compound; symmetry; case; method; remark; result
CaZn2GaSi; -; (100) film, about 8 Å thick (on the ordered crystal's own axes); GGA-PBEsol; doubtful; N(E) within ~0.2 eV of EF 0.312 states/eV per atom
hexagonal CoNiAs; P6̄2m; -; AM05; -; N(E) within ~0.2 eV of EF 0.833 states/eV per atom
Pd3Au2In2Sn; R3m; (11-20) surface, 4.4 Å film; GAM; doubtful; N(E) within ~0.2 eV of EF 0.577 states/eV per atom
tetragonal HfNbAu; P4/nmm; (100) surface plane, 8.5 Å film; GGA-PBEsol; doubtful: the average over energy may be far from the value at the Fermi level itself, and can even change the other way; N(E) within ~0.2 eV of EF 0.816 states/eV per atom
tetragonal V₂Se; P4/nmm; -; r2SCAN+D3(BJ); -; N(E) within ~0.2 eV of EF 0.775 states/eV per atom
cubic HfFePtAl; F4̄3m; (110) surface plane, 8.7 Å film; mBEEF; -; "N(E) within ~0.2 eV of EF 0.591 states/eV per atom; spin polarization ratio near the Fermi energy -28.16 %; largest on-site spin moment 2.576 μ_B"
W2MoCo3; Pmm2; (110) surface, 4.3 Å film; LDA; -; N(E) within ~0.2 eV of EF 1.151 states/eV per atom
tetragonal Sc₂O; I4₁/amd; -; HSE06; -; N(E) within ~0.2 eV of EF 0.311 states/eV per atom
rhombohedral CoPdSi₄; R3̄m; (112̄0) surface plane, 7.7 Å film; optB88-vdW; -; N(E) within ~0.2 eV of EF 0.431 states/eV per atom
hexagonal Hf₆AlAs₂; P6̄2m; (101̄0) surface plane, 12.5 Å film; HSE06; -; N(E) within ~0.2 eV of EF 0.565 states/eV per atom
tetragonal Hf₂TaSi₂; P4/mbm; (100) surface plane, 6.8 Å film; rMS-RPBEl; -; N(E) within ~0.2 eV of EF 0.843 states/eV per atom
CaRhCoP2; I-4m2; (100) surface, 3.9 Å film; r²SCAN; -; "N(E) within ~0.2 eV of EF 0.659 states/eV per atom; largest on-site spin moment 0.001 μ_B"
monoclinic Ti₂Mo₃; C2/m; (100) surface plane, 12.7 Å film; r²SCAN; -; N(E) within ~0.2 eV of EF 1.054 states/eV per atom
tetragonal U₂N₂Te; I4/mmm; (101) surface plane, 11.0 Å film; PBEsol+SOC; -; "N(E) within ~0.2 eV of EF 1.675 states/eV per atom; largest on-site spin moment 1.621 μ_B; maximum absolute local orbital moment 2.580 μ_B"
Sc₂NiAs; -; film with its surfaces parallel to the (010) planes, about 9 Å thick (on the ordered crystal's own axes); HSE06; doubtful: the cells may be in different spin or electronic states, so their differences needn't come from the stated change; N(E) within ~0.2 eV of EF 0.447 states/eV per atom
trigonal NiCuSb₂; P3̄m1; (101̄0) surface plane, 14.0 Å film; GGA-PBEsol; -; N(E) within ~0.2 eV of EF 0.400 states/eV per atom
Ti4VIr3; I4/mmm; (100) surface, 10.8 Å film; GGA-PBEsol; -; "N(E) within ~0.2 eV of EF 0.773 states/eV per atom; spin polarization ratio near the Fermi energy -1.53 %; largest on-site spin moment 2.026 μ_B"
BaRhIn₂; -; film with its surfaces parallel to the (001) planes, about 8 Å thick, with Mg for the outermost In; r²SCAN; -; N(E) within ~0.2 eV of EF 0.530 states/eV per atom
tetragonal AuAg₂In; I4/mmm; (100) surface plane, 4.1 Å film; TM; doubtful; N(E) within ~0.2 eV of EF 0.269 states/eV per atom
tetragonal Mg₂ScZn; I4/mmm; (100) surface plane, 11.3 Å film; r2SCAN+D3(BJ); doubtful; N(E) within ~0.2 eV of EF 0.717 states/eV per atom
Zr4C2TeSe; P-6m2; (11-20) surface, 6.9 Å film; LDA; -; N(E) within ~0.2 eV of EF 0.611 states/eV per atom
tetragonal Mg₄GaSn₅; P4/mmm; (110) surface plane, 7.1 Å film; LDA; -; N(E) within ~0.2 eV of EF 0.480 states/eV per atom
monoclinic W₃Al₈; C2/m; (100) surface plane, 13.4 Å film; r²SCAN; -; N(E) within ~0.2 eV of EF 0.437 states/eV per atom
aluminum; -; film with its surfaces parallel to the (101̄1) planes, about 11 Å thick, with In for the outermost Al; BEEF-vdW; -; N(E) within ~0.2 eV of EF 0.490 states/eV per atom
Sc2GeTe; R3m; (11-20) surface, 7.9 Å film; GGA-PBEsol; -; N(E) within ~0.2 eV of EF 0.386 states/eV per atom
hexagonal Au₂Ag₇; P6̄2m; (101̄0) surface plane, 6.9 Å film; r2SCAN+SOC; doubtful; N(E) within ~0.2 eV of EF 0.247 states/eV per atom
rhombohedral Ta₂NbP₃; R32; (101̄0) surface plane, 9.9 Å film; r2SCAN+SOC; doubtful: the average over energy may be far from the value at the Fermi level itself, and can even change the other way; N(E) within ~0.2 eV of EF 0.453 states/eV per atom
Sc₂Ni₆Si; -; film with its surfaces parallel to the (0001) planes, about 11 Å thick (on the ordered crystal's own axes); OFR2; -; N(E) within ~0.2 eV of EF 0.451 states/eV per atom
hexagonal BaAu₃Bi₃; P6₃/m; (0001) surface plane, 4.8 Å film; GGA-PBEsol; doubtful; N(E) within ~0.2 eV of EF 0.505 states/eV per atom
monoclinic Ti₄C₂O; C2/m; (001) surface plane, 9.2 Å film; HSE06; -; N(E) within ~0.2 eV of EF 0.462 states/eV per atom
cubic RuCuZn₂; Fm3̄m; -; GGA-PBEsol; -; "N(E) within ~0.2 eV of EF 0.304 states/eV per atom; mean carrier speed at the Fermi energy 6.109 10⁵ m/s; GH 56.25 GPa; E_VRH 152.4 GPa; single-crystal elastic constant C11 204.2 GPa; single-crystal elastic constant C12 160.6 GPa"
Pt4CuAl3; Fmmm; (100) surface, 9.9 Å film; r²SCAN; doubtful; N(E) within ~0.2 eV of EF 0.365 states/eV per atom